Calculated properties

compound; symmetry; case; theory; calculated E_gap [eV]
RuIrCo3; Imm2, no. 44; (010) slab, 7.1 Å film; HISS; 0.00